DFT results

| Compound | Space group | System | Theory | Result |
|---|---|---|---|---|
| monoclinic MnLiGe$_{2}$O$_{6}$ | C2/c | element: Li | r2SCAN+U | average binding energy of the Li atoms 4.22 eV/atom; average voltage for full Li extraction 4.22 V; volume change upon lithium uptake relative to the lithium-free structure -0.2 %; energy above the convex hull of competing phases for the host emptied of all lithium 122 meV atom⁻¹; V$_{avg}$ for complete Li removal 4.22 V |
| tetragonal FeMgLiF$_{6}$ | P-42$_{1}$m | element: Li | r2SCAN+U | average binding energy of the Li atoms 7.23 eV/atom; average voltage for full Li extraction 7.23 V; volume change upon lithium uptake relative to the lithium-free structure -1.5 %; energy above the convex hull of competing phases for the host emptied of all lithium 129 meV atom⁻¹; V$_{avg}$ for complete Li removal 7.23 V |
| monoclinic Mo$_{2}$CrLiO$_{8}$ | C2/m | element: Li | r2SCAN+U | average binding energy of the Li atoms 4.65 eV/atom; average voltage for full Li extraction 4.65 V; volume change upon lithium uptake relative to the lithium-free structure -3.1 %; energy above the convex hull of competing phases for the host emptied of all lithium 82 meV atom⁻¹; V$_{avg}$ for complete Li removal 4.65 V |
| trigonal CrCaLiF$_{6}$ | P-31c | - | r2SCAN | average binding energy of the Li atoms 5.19 eV/atom; volume change upon lithium uptake relative to the lithium-free structure -0.5 %; average voltage for full Li extraction 5.19 V; energy above the convex hull of competing phases for the host emptied of all lithium 5 meV atom⁻¹; energy relative to competing phases after complete removal of lithium 5 meV atom⁻¹ |
| γ-FeLiO$_{2}$ | - | element: Li | r2SCAN+U | average binding energy of the Li atoms 4.20 eV/atom; average voltage for full Li extraction 4.20 V; volume change upon lithium uptake relative to the lithium-free structure 7.9 %; energy above the convex hull of competing phases for the host emptied of all lithium 222 meV atom⁻¹ |
| triclinic Li$_{3}$Co$_{2}$P$_{3}$O$_{11}$ | P1 | element: Li | r2SCAN+U | average binding energy of the Li atoms 4.57 eV/atom; average voltage for full Li extraction 4.57 V; volume change upon lithium uptake relative to the lithium-free structure 12.8 %; energy above the convex hull of competing phases for the host emptied of all lithium 90 meV atom⁻¹; theoretical gravimetric energy density (Li-ion cathode) 901 Wh/kg |
| triclinic LiCrO$_{5}$S | P-1 | element: Li | r2SCAN+U | average binding energy of the Li atoms 3.61 eV/atom; average voltage for full Li extraction 3.61 V; volume change upon lithium uptake relative to the lithium-free structure 5.7 %; energy above the convex hull of competing phases for the host emptied of all lithium 55 meV atom⁻¹; V$_{avg}$ for complete Li removal 3.61 V |
| LiV2O5 | Cm | element: Li | r2SCAN+U | average binding energy of the Li atoms 3.66 eV/atom; average voltage for full Li extraction 3.66 V; volume change upon lithium uptake relative to the lithium-free structure -2.4 %; energy above the convex hull of competing phases for the host emptied of all lithium 43 meV atom⁻¹; V$_{avg}$ for complete Li removal 3.66 V |